Crystal	Symmetry	Case	Theory	Remark	Result
TeAsCl	-	two-dimensional (2D) nanosheet	HISS	doubtful	electron affinity 5.07 eV
trigonal Zn2Cd4S3Te3	P3m1, #156	neutral interstitial O, simulation box of 36 atoms	N12-SX	-	theoretical widest gap near the Fermi level 1.434 eV; theoretical gap between filled and empty levels 1.434 eV
monoclinic Rb3As2(1 1 0)	C2/c, #15	6.3 Å thick layer	HSE06	-	theoretical band gap 0.00 eV
monoclinic Sc4AsSb2Bi	P2/m, #10	neutral missing Sb atom (site 2 of 2), 32-atom supercell, referenced to the pure elements	r²SCAN	-	formation energy 3.13 eV
HfSb2	I4/mcm	Ta substituting for Hf, 1 in 8	r²SCAN	-	lattice constant a 6.799 Å; lattice constant c 6.138 Å; mean distance from the doped site to its 10 nearest neighbours 2.984 Å; change in volume per atom -0.998 %
cubic PtTa3	Pm-3n, #223	-	PET-OMAD-S (machine-learned potential)	-	volume 16.9 Å³ per atom
BeCd2O3	Cmc21	(110) surface, 15.0 Å film	PBEsol	-	theoretical smallest direct gap 0.494 eV
Mg5Pt6In	Immm	-	SevenNet-l3i5 (machine-learned potential)	-	formation energy -0.83 eV per atom
rhombohedral Te2As2Se	R-3m, #166	two-dimensional (2D) nanosheet, 1 ML	rVV10	-	ionization energy 5.13 eV
tetragonal Ga3NiBa(1 0 0)	I4mm, #107	6.6 Å thick layer	SevenNet-l3i5 (machine-learned potential)	-	surface energy 0.51 J/m²
trigonal Al5Co	P-3m1, #164	-	MACE-MPA-0 (machine-learned potential)	-	bulk modulus 91 GPa
orthorhombic Rh3Mg2Si	Cmmm, #65	-	PBEsol	without LO-TO splitting	highest zone-center phonon 378 cm⁻¹
monoclinic GaAl2S3	C2/m, #12	-	PBEsol+D3(BJ)	-	electron effective mass 0.73 electron masses
SrMnBi2	C2	neutral Mn vacancy (site 1 of 2), 32-atom cell, from the pure elements	PBEsol	doubtful	formation energy -0.18 eV
tetragonal Pt2YGe2	P4/nmm, #129	neutral interstitial C, simulation box of 30 atoms	vdW-DF3-opt2	-	density of states within about 0.4 eV of the Fermi level 0.448 states/eV per atom
monoclinic H4CoO2Br2	C2/m, #12	neutral missing H atom, simulation box of 27 atoms	HSE06	doubtful: the result may have an error that comes from the set-up or the analysis	largest spin moment on one atom 2.897 μB
tetragonal CuZr8	I4/mmm, #139	-	PBEsol	-	density of states within about 0.2 eV of the Fermi level 1.307 states/eV per atom
cubic Ta4SiSe8	F-43m, #216	Bi-for-Si substitution, 1 out of 4	HSE06	-	density of states within about 0.4 eV of the Fermi level 0.453 states/eV per atom
Cd4Hg2SeTe5	P3m1	neutral Te vacancy (site 1 of 5), 36-atom cell	r2SCANh	-	theoretical widest gap near the Fermi level 1.191 eV; theoretical gap between filled and empty levels 1.191 eV
trigonal ordered HfSe1.5Te0.5	P3m1, #156	-	r2SCAN+D3(BJ)	-	density of states within about 0.4 eV of the Fermi level 0.142 states/eV per atom
trigonal Cd2RaP2(11-20)	P-3m1, #164	8.8 Å thick layer	r²SCAN	-	ionization energy 3.83 eV
monoclinic ordered Ge0.75Si0.25(1 1 0)	P21/m, #11	H-terminated 10.1 Å slab	LDA	-	electron affinity 3.59 eV
TiSiC2	P3m1	-	PBEsol	-	bulk modulus 180 GPa
orthorhombic FeTaP	Pnma, #62	-	MS1	doubtful: it includes the strain energy of another functional's geometry	formation energy -0.72 eV per atom